## Co2GaSn intermetallic (space group P4/mmm, #123), at 6 GPa
GGA-PBEsol results
calculated band gap Eg: 0.0 eV

## SrLi4Te2Br2 (space group P4/mmm, #123)
HSE06@PBE results
calculated band gap Eg: 3.1 eV

## ordered Sb2Se0.5Te2.5 (space group P1, #1), +1% biaxial strain in the (100) plane
HSE06@PBE results
calculated band gap Eg: 0.4 eV

## B2NP (space group R3m, #160)
GGA-PBE results
calculated band gap Eg: 0.3 eV

## Cu2K2Cl3Br3 (space group Cm, #8)
GGA-PBE results
calculated band gap Eg: 0.0 eV

## yttrium scandium indium nitride YSc2In2N5 (space group Imm2, #44), +0.8% biaxial strain in the (001) plane
HSE results
calculated band gap Eg: 2.4 eV

## GeSiN2O (space group Cm, #8)
HSE results
calculated band gap Eg: 4.9 eV

## CSi2O6 (space group C222, #21)
HSEsol results
calculated band gap Eg: 7.8 eV